Within HSE06 hybrid DFT, a vacancy–Sb defect pair (V_Sn–Sb_Sn) in cassiterite (tin dioxide) (charge -2, spin 1/2, about C1 symmetry, nucleus: Sb with 6 O at 1.88 to 2.07 Å, part of the defect, 5.11 Å from the atom with the most spin) (remark: not fully relaxed; the sign means little, as η is near 1) is found to have an e²qQ/h for ¹²¹Sb of -137 MHz and an EFG asymmetry parameter η of 0.92.